Calculated properties

| Formula | Symmetry | Method | G [GPa] | Elastic modulus (E) [GPa] |
|---|---|---|---|---|
| rhombohedral ZrGeO3 | #148 | r2SCAN+rVV10 | 25 | 63 |